[DFT (r2SCAN)] BaPd4B [Pnma]: ρ = 9.12 g cm⁻³, energy relative to the most stable decomposition products = -62 meV atom⁻¹, cohesive energy per atom = 4.63 eV atom⁻¹, DOS at EF = 0.22 per eV per atom
[r2SCAN+rVV10] Sc3S [Cmcm], (021) surface: E_surf = 1.30 J m⁻²
[r2SCAN+rVV10] Ba3AgSn3 [C2/m]: ΔHf = -0.73 eV atom⁻¹
[DFT (r2SCAN)] Zr7GeV16O56 [R-3]: V/N = 16.9 Å3/atom
[DFT (r2SCAN)] Al3Si [Pm-3m], (1 1 1) surface plane, slab: large: E_ads of CH3 (r2SCAN) = 0.56 eV
[DFT (r2SCAN)] AgCr5S8 [P21/m]: ρ = 4.06 g cm⁻³, energy relative to the most stable decomposition products = 22 meV atom⁻¹, cohesive energy per atom = 4.07 eV atom⁻¹
[DFT (r2SCAN)] Heusler Ni2MnGe [Fm-3m]: ΔHf = -0.29 eV atom⁻¹
[DFT (r2SCAN)] CaZr2Rh3 [P4/mmm], (0 0 1) surface plane: E_ads of H2O (r2SCAN) = -0.79 eV, E_ads of NH3 (r2SCAN) = -0.64 eV, H2O adsorption energy minus NH3 adsorption energy with the r2SCAN meta-GGA functional = -0.154 eV
[HSEsol] BiScO4 [P2/c]: ΔHf = -2.06 eV atom⁻¹
[DFT (r2SCAN)] CuBe8Ge4Si3P16 [I-4]: net magnetic moment μ = 0.00 μB per atom
[DFT (r2SCAN)] orthorhombic SrNbO3, (0 1 0) surface plane: E_surf = 1.31 J m⁻²
[the study of a defect (r2SCAN, along one configuration coordinate)] silica [Ibam], Bi incorporated on the Si sublattice: full width at half-maximum (FWHM) of the defect-related PL band at room temperature = 0.76 eV, defect electron-phonon coupling strength (Huang-Rhys S) = 11.9
[DFT (r2SCAN)] TaPd6Cu5 [Cmmm]: V/N = 13.7 Å3/atom
[hybrid DFT (HSE06)] strontium orthogermanate [I4/mmm]: calculated energy band gap = 4.59 eV
[the study of a defect (r2SCAN, along one configuration coordinate)] Sr2HfO4 [P42/ncm], Y incorporated on the Hf sublattice: full width at half-maximum (FWHM) of the defect-related PL band at room temperature = 0.61 eV, defect electron-phonon coupling strength (Huang-Rhys S) = 23.8
[DFT (r2SCAN)] ZrAl2Si [I-4m2]: incompressibility = 117 GPa
[DFT (r2SCAN)] FePd5As [P4/mmm]: incompressibility = 172 GPa
[r2SCAN+rVV10] NaSn3Te4 [Cmmm]: V/N = 30.7 Å3/atom
[DFT (r2SCAN)] Pr2HoSi2 [P4/mbm], (2 0 1) surface plane: E_surf = 1.17 J m⁻²
[DFT (r2SCAN)] Ti3VC2 [Imma]: V/N = 12.6 Å3/atom
[a fit to the RPA's screening (on r2SCAN's bands)] Al2CS [I-42d]: screening parameter μ = 1.29 Å⁻¹
[r2SCAN+rVV10] Ba2Zn2P3 [C2/m], interstitial H (remark: in a cell of 28 atoms): relaxation volume Ω_rel of an interstitial hydrogen atom = 4.1 Å³
[DFT (r2SCAN)] Y2Ti3O8Cl2 [Pbcn]: incompressibility = 93 GPa
[r2SCAN+rVV10] orthorhombic palladium disulfide: ΔHf = -0.35 eV atom⁻¹; vs experiment: formation enthalpy = -81.2 kJ/mol (298 K)